Calculations on CH3I* → CH3* + I* on Si-terminated ZrSi2(021) (c < a < b) with harmonic transition-state theory on r²SCAN+rVV10//rev-vdW-DF2 (remark: the same calculation in rev-vdW-DF2 missed its lab check on barriers) yield a log10 of the rate constant of the forward reaction in s⁻¹ at 200 °C of 5.0, a log10 of the rate constant of the forward reaction in s⁻¹ at 300 °C of 6.4, a log10 of the rate constant of the forward reaction in s⁻¹ at 400 °C of 7.3, a log10 of the backward rate constant in site⁻¹ s⁻¹ at 300 °C and unit coverages of -14.5 and a log10 of the reactive sticking probability at 300 °C of -2.8. With r²SCAN + T-matrix and Boltzmann transport, we obtain for the point defect Ti_In in wurtzite indium nitride [P6_3mc, no. 186] (charge +1, no free-carrier scattering, 1e20 defects/cm³, 300 K, relaxation-time approximation) (remark: this method missed its lab check on dopants that give free carriers; the defect's scattering is probably a little low) a ν at 50% cumulative κL of 1.7 THz and a phonon mean free path at 50% cumulative thermal conductivity of 410 nm. With r²SCAN ΔSCF, we obtain for the Zr_Hf–Cu_i complex in monoclinic hafnium oxide (charge -1, atom: Zr with 7 O at 2.12 to 2.30 Å and 1 Cu at 2.58 Å, part of the defect) (remark: such values missed their lab check, which had only other elements) a ΔEB(Zr 3d) relative to Zr_Hf (q = 0) of -1.49 eV, an initial-state Zr 3d binding-energy shift with respect to the Zr_Hf defect with charge 0 of -0.81 eV and a Zr 3d XPS shift due to final-state effects (referenced to zirconium substituting for hafnium in the 0 charge state) of -0.68 eV. With r2SCAN, we obtain for an O atom (bonded to 4 In; 2.74 Å from the defect) at an O vacancy (charge 0; the missing O was bonded to 4 In; nearest metals In at 1.4 Å, In at 2.1 Å, In at 2.2 Å, In at 2.5 Å and In at 3.8 Å) in amorphous 10:1:1 indium-gallium-zinc oxide (remark: such values missed their lab check; a learned potential made the glass; it may ionize in a larger cell) a C_Q(¹⁷O) of 0.90 MHz and a quadrupole asymmetry parameter η of 0.36.